Simulation summary

We ran DFT (r2SCAN) on elemental rhodium [Fm-3m, #225] ([111] tensile test at a constant confining pressure of 8 GPa, other stresses relaxed, stress and strain measured from the hydrostatically compressed state) (remark: run without spin, though a magnetic state lies lower at the highest stress; past the first instability in r2SCAN) and found that its distance between the Rh-Rh neighbours that the load stretches most (at 10% tensile strain) is 2.830 Å, its distance between the Rh-Rh neighbours that the load stretches most (at 12.5% tensile strain) is 2.873 Å, its distance between the Rh-Rh neighbours that the load stretches most (at 15% tensile strain) is 2.917 Å, its distance between the Rh-Rh neighbours that the load stretches most (at 17.5% tensile strain) is 2.961 Å, its distance between the Rh-Rh neighbours that the load stretches most (at 20% tensile strain) is 3.006 Å and its distance between the Rh-Rh neighbours that the load stretches most (at 22.5% tensile strain) is 3.052 Å.